DFT results

Task: estimate the Boltzmann equation in r2SCAN result for tetragonal Ag2ZnSnTe4 (I-4).
Answer: off-diagonal share of the lattice thermal conductivity at 300 K from r2SCAN Boltzmann transport 4.71 %, lattice thermal conductivity anisotropy ratio κ_max/κ_min at 300 K (BTE, r2SCAN) 1.02, minimum principal component of κph(300 K) from the BTE at the r²SCAN level 1.66 W/m·K, r2SCAN average phonon linewidth-to-frequency ratio at 300 K 3.9 % and isotropic average of the lattice thermal conductivity tensor at 300 K (Boltzmann transport, r2SCAN meta-GGA) 1.69 W/m·K

Q: What does Boltzmann equation in r2SCAN give for hexagonal ScSnH (P-6m2)?
A: The off-diagonal share of the lattice thermal conductivity at 300 K from r2SCAN Boltzmann transport is 0.75 % and the r2SCAN average phonon linewidth-to-frequency ratio at 300 K is 2.2 %.

Task: estimate the Boltzmann equation in r2SCAN+rVV10 result for monoclinic HfW2O8 (C2/c).
Answer: off-diagonal share of the lattice thermal conductivity at 300 K from r2SCAN Boltzmann transport 14.00 %, lattice thermal conductivity anisotropy ratio κ_max/κ_min at 300 K (BTE, r2SCAN) 1.30, minimum principal component of κph(300 K) from the BTE at the r²SCAN level 2.56 W/m·K, ⟨Γ/ω⟩ (phonon BTE, r2SCAN, 300 K) 2.16 % and average κ_lat (r2SCAN+vdW, 300 K) 2.96 W/m·K

Q: What does Boltzmann equation in r2SCAN give for tetragonal CuMg2GaS4 (I-42m)?
A: The off-diagonal share of the lattice thermal conductivity at 300 K from r2SCAN Boltzmann transport is 2.72 %, the lattice thermal conductivity anisotropy ratio κ_max/κ_min at 300 K (BTE, r2SCAN) is 1.16, the minimum principal component of κph(300 K) from the BTE at the r²SCAN level is 5.88 W/m·K, the ⟨Γ/ω⟩ (phonon BTE, r2SCAN, 300 K) is 2.31 % and the directionally averaged lattice contribution to the thermal conductivity at 300 K (DFT, r2SCAN) is 6.5 W/m·K.

Q: What does Boltzmann equation in r2SCAN give for rhombohedral Mg3GeN3 (R-3)?
A: The off-diagonal share of the lattice thermal conductivity at 300 K from r2SCAN Boltzmann transport is 10.64 %, the lattice thermal conductivity anisotropy ratio κ_max/κ_min at 300 K (BTE, r2SCAN) is 1.17, the minimum principal component of κph(300 K) from the BTE at the r²SCAN level is 5.01 W/m·K, the ⟨Γ/ω⟩ (phonon BTE, r2SCAN, 300 K) is 3.13 % and the directionally averaged lattice contribution to the thermal conductivity at 300 K (DFT, r2SCAN) is 5.59 W/m·K.

Task: estimate the Boltzmann equation in r2SCAN result for monoclinic BaWN3 (P21/c).
Answer: off-diagonal share of the lattice thermal conductivity at 300 K from r2SCAN Boltzmann transport 7.78 %, lattice thermal conductivity anisotropy ratio κ_max/κ_min at 300 K (BTE, r2SCAN) 1.92, minimum principal component of κph(300 K) from the BTE at the r²SCAN level 2.01 W/m·K, ⟨Γ/ω⟩ (phonon BTE, r2SCAN, 300 K) 1.87 %, isotropic average of the lattice thermal conductivity tensor at 300 K (Boltzmann transport, r2SCAN meta-GGA) 3.12 W/m·K and direction-averaged κL (r2SCAN, 300 K, 20 nm grains) 1.68 W/m·K

Task: estimate the Boltzmann equation in r2SCAN+rVV10 result for NaSnN (P63mc).
Answer: off-diagonal share of the lattice thermal conductivity at 300 K from r2SCAN Boltzmann transport 0.49 %, lattice thermal conductivity anisotropy ratio κ_max/κ_min at 300 K (BTE, r2SCAN) 4.67, minimum principal component of κph(300 K) from the BTE at the r²SCAN level 4.56 W/m·K, ⟨Γ/ω⟩ (phonon BTE, r2SCAN, 300 K) 1.13 %, isotropic average of the lattice thermal conductivity tensor at 300 K (Boltzmann transport, r2SCAN meta-GGA) 15.72 W/m·K and mean phonon thermal conductivity κph at 300 K and 20 nm grain size calculated using r2SCAN with van der Waals corrections 5.62 W/m·K

Task: estimate the Boltzmann equation in r2SCAN result for monoclinic Sr2GeO4 (P21/c).
Answer: off-diagonal share of the lattice thermal conductivity at 300 K from r2SCAN Boltzmann transport 23.89 %, lattice thermal conductivity anisotropy κ_max/κ_min at 300 K (r2SCAN) 1.48, r2SCAN phonon thermal conductivity κph in the direction of poorest heat conduction at 300 K 1.68 W/m·K, r2SCAN average phonon linewidth-to-frequency ratio at 300 K 3.4 % and isotropic average of the lattice thermal conductivity tensor at 300 K (Boltzmann transport, r2SCAN meta-GGA) 2.00 W/m·K

Task: estimate the Boltzmann equation in r2SCAN result for tetragonal BaGe2P2 (P42mc).
Answer: off-diagonal share of the lattice thermal conductivity at 300 K from r2SCAN Boltzmann transport 6.55 %, lattice thermal conductivity anisotropy κ_max/κ_min at 300 K (r2SCAN) 1.01, r2SCAN phonon thermal conductivity κph in the direction of poorest heat conduction at 300 K 2.26 W/m·K, r2SCAN average phonon linewidth-to-frequency ratio at 300 K 1.8 % and isotropic average of the lattice thermal conductivity tensor at 300 K (Boltzmann transport, r2SCAN meta-GGA) 2.26 W/m·K

Q: What does Boltzmann equation in r2SCAN give for tetragonal Cu4TiTe4 (I-42m)?
A: The off-diagonal share of the lattice thermal conductivity at 300 K from r2SCAN Boltzmann transport is 2.15 %, the lattice thermal conductivity anisotropy ratio κ_max/κ_min at 300 K (BTE, r2SCAN) is 1.17, the minimum principal component of κph(300 K) from the BTE at the r²SCAN level is 3.40 W/m·K, the ⟨Γ/ω⟩ (phonon BTE, r2SCAN, 300 K) is 2.12 % and the directionally averaged lattice contribution to the thermal conductivity at 300 K (DFT, r2SCAN) is 3.79 W/m·K.

Task: estimate the Boltzmann equation in r2SCAN result for α-CaF2.
Answer: off-diagonal share of the lattice thermal conductivity at 300 K from r2SCAN Boltzmann transport 4.70 %, lattice thermal conductivity anisotropy ratio κ_max/κ_min at 300 K (BTE, r2SCAN) 1.00, minimum principal component of κph(300 K) from the BTE at the r²SCAN level 10.93 W/m·K, ⟨Γ/ω⟩ (phonon BTE, r2SCAN, 300 K) 2.62 % and directionally averaged lattice contribution to the thermal conductivity at 300 K (DFT, r2SCAN) 10.9 W/m·K
Experiment gives it a thermal conductivity of 10 W/(m K) (cubic).

Task: estimate the Boltzmann equation in r2SCAN result for MgZnTe2 (P-4m2).
Answer: off-diagonal share of the lattice thermal conductivity at 300 K from r2SCAN Boltzmann transport 0.00 %, lattice thermal conductivity anisotropy ratio κ_max/κ_min at 300 K (BTE, r2SCAN) 1.18, minimum principal component of κph(300 K) from the BTE at the r²SCAN level 10.63 W/m·K, ⟨Γ/ω⟩ (phonon BTE, r2SCAN, 300 K) 0.80 % and directionally averaged lattice contribution to the thermal conductivity at 300 K (DFT, r2SCAN) 11.9 W/m·K